* MnGa2O4 (Imma): r2SCAN+U volume 10.7 Å³/atom
* Fe3C-type Pt3Si: r2SCAN meta-GGA resistivity at 300 K 36.4 μΩ cm
* Sr3MgGeN4 (Pnna, #52): r2SCAN meta-GGA bulk modulus 80 GPa
* Sr2PrInSe5 (Cmc2_1, #36): r2SCAN+rVV10 volume 28.3 Å³/atom
* TiMoAs2 (P21/m): r2SCAN meta-GGA formation energy -0.65 eV/atom
* NaFe4As2 (R-3m, #166): r2SCAN meta-GGA (remark: the magnetic order is undecided) magnetic moment 0.00 μB/atom
* Mg2ZnS3 (Cmc2_1, #36), temperature: 300, grain: 20, mass of: Zn, mass: 24.3: Boltzmann equation in the hybrid HSE06, with Zn's mass set to 24.3 mean lattice thermal conductivity in grains of 20 nm at 300 K by the Boltzmann equation in HSE06, with one element's mass changed 7.18 W/(m K)
* Ra3CdO4 (R-3c, #167): TASK theoretical excess of the least direct gap over the band gap in TASK 0.00 eV
* V6RhSi (Pm-3): r2SCAN+rVV10, with independent particles film's extinction coefficient k at 365 nm 3.30, film's refractive index n at 365 nm 2.60
* epsilon-Fe5Al8: r2SCAN meta-GGA largest atomic moment 2.39 μB, magnetisation 0.00 T, size of the spin polarisation at Fermi level 0.00 %, lead of parallel spins over the best other order -31 meV per magnetic atom
* CeSiBO5 (P31): HSE06 hybrid DFT (remark: the magnetic order is undecided) magnetic moment 0.12 μB/atom
* Be2GeSiAs4(121) slab (I-4, #82): r2SCAN meta-GGA surface energy 1.00 J/m2
* Pr2Nd3Se6 (C2/m, #12): r2SCAN, from the optical spectrum plasma energy of the free electrons 4.07 eV
* Li5Ni3Ti2O10 (P-1, #2), temperature: 300: Boltzmann equation in the hybrid HSE06 (remark: without scattering by spins) mean lattice thermal conductivity at 300 K by the Boltzmann equation in HSE06 5.34 W/(m K), lattice thermal conductivity in its worst direction at 300 K by the Boltzmann equation in HSE06 4.72 W/(m K), ratio of the best direction's lattice thermal conductivity to the worst's at 300 K by the Boltzmann equation in HSE06 1.23
* Sc2Pd3Ga (P-3m1), (11-20) surface: r2SCAN meta-GGA work function 3.87 eV
* Ga2TeSe2 (I4_1md, #109): r2SCAN, harmonic top of the phonon spectrum by r2SCAN 292 cm⁻¹, lowest phonon among the waves that double the cell (negative if imaginary) by r2SCAN 28 cm⁻¹, ratio of the lowest phonon gap's upper edge to its lower (1 if there is no gap) by r2SCAN 1.04, harmonic heat capacity per volume at 298 K by r2SCAN 1.346 MJ/(m³·K)
* Hf4BN2 (Cmcm, #63): r2SCAN meta-GGA ratio of the second-greatest to the greatest of the three principal plasma energies 0.90, share of sunlight that a flat surface absorbs 47 %, transmittance of daylight through a film 10 nm thick 33 %, plasmonic quality −ε1/ε2 at 633 nm 0.055, reflectance at 633 nm 52 %, contrast of the reflectance between polarisations at 633 nm 13 points
* Y3Ir (Pnma): Meep, on r2SCAN contrast of the mask's dense lines 94.5 %, mask's difference in best focus between two pitches 12.1 nm
* CuGaGeS4 (I-4, #82): HSE06 hybrid DFT formation energy -0.56 eV/atom
* Rb3Ag3P2 (R-3m): derived from AMSET without the carriers' screening of phonons (r2SCAN's bands fitted to HSE06's, with spin-orbit coupling), and from the phonons' Boltzmann equation (r2SCAN+rVV10) peak figure of merit with holes at 600 K for the lattice scaled from 300 K 0.76
* Hg2SnGeAs4 (I-4, #82): r2SCAN+rVV10 magnetic moment 0.00 μB/atom
* ErFe2Al (P6_3/mmc, #194): r2SCAN meta-GGA (remark: 4f moments left out) magnetic moment 0.00 μB/atom
* zirconium(III) nitride(10-11) slab (P6_3/mmc, #194): r2SCAN meta-GGA surface energy 2.27 J/m2
* Mg4Te3S (Pmm2, #25): r2SCAN meta-GGA bulk modulus 41 GPa
* VCrB4 (P6/mmm, #191): r2SCAN meta-GGA density 5.15 g/cm³, energy above competing phases 0 meV/atom, cohesive energy 6.05 eV/atom, states at Fermi level 0.32 per eV per atom
* tetragonal spinel lithium zinc niobate (P4_322, #95), gap: own, wavelength: 589, thickness: 500: r2SCAN with independent particles and r2SCANh's gap, at 589 nm refractive index at 589 nm, if that lies below the direct gap 2.102, birefringence at 589 nm, if that lies below the direct gap 0.010
* Mo2TeSe3 (P3m1, #156): rev-vdW-DF2 volume 21.6 Å³/atom
* TlAg(SeO4)2 (C2/m): HSE06 hybrid DFT electronic permittivity 3.21, lowest optical vibration at Γ 26 cm⁻¹, highest vibration at Γ, with the longitudinal shift 985 cm⁻¹
* 1T-zirconium disulphide (P-3m1, #164): a photodiode's simulation (drift-diffusion, with HSE06's gap and AMSET on r2SCAN's bands) bandwidth-efficiency product 0.00 GHz, quantum efficiency at 780 nm 0.00 %
* Ag4Bi2O5 (Pnna, #52): r2SCANh electronic permittivity 5.82, lowest optical vibration at Γ 27 cm⁻¹, highest vibration at Γ, with the longitudinal shift 621 cm⁻¹
* Cd2SiS4 (I-42m), temperature: 300, mass of: S, mass: 79.8: Boltzmann equation in r2SCAN, with S's mass set to 79.8 share of the lattice thermal conductivity that is tunnelling between modes at 300 K by the Boltzmann equation in r2SCAN, with one element's mass changed 2.62 %, share of the heat-carrying phonons' scattering that is by four-phonon collisions at 300 K by the Boltzmann equation in r2SCAN, with one element's mass changed 18.2 %, free path beyond which half of the heat is carried at 300 K by the Boltzmann equation in r2SCAN, with one element's mass changed 89.7 nm, lattice thermal conductivity along a at 300 K by the Boltzmann equation in r2SCAN, with one element's mass changed 2.67 W/(m K), lattice thermal conductivity along b at 300 K by the Boltzmann equation in r2SCAN, with one element's mass changed 2.67 W/(m K), lattice thermal conductivity along c at 300 K by the Boltzmann equation in r2SCAN, with one element's mass changed 4.14 W/(m K)
* La3NiAu3 (R-3, #148): r2SCAN+rVV10 theoretical band gap 0.00 eV